formula & symmetry & system & functional & remark & E_vac − E_VBM [eV] \\
\hline
aluminum tantalum oxide (AlTaO4) & I4_1md & (110) surface, 9.2 Å slab & DFT-PBE & - & 7.94 \\
Sn2SSe & Amm2 & sheet, 4 layers & DFT-PBEsol & doubtful & 4.39 \\